{"compound": "monoclinic Sc2LuMg3N3O3", "space_group": "C2/m", "method": "r²SCAN", "formation energy from the elements [eV per atom]": -2.5}
{"compound": "monoclinic In2Se2S3", "space_group": "C2/m", "method": "r2SCAN+D3(BJ)", "formation energy from the elements [eV per atom]": -0.4}
{"compound": "monoclinic AsP5", "space_group": "Cm", "method": "PET-MAD-S 1.6+D3(BJ) (machine-learned potential)", "formation energy from the elements [eV per atom]": 0.0}
{"compound": "monoclinic SnSi7GeC", "space_group": "Cm", "method": "mBEEF", "remark": "doubtful: it includes the strain energy of another functional's geometry", "formation energy from the elements [eV per atom]": 0.2}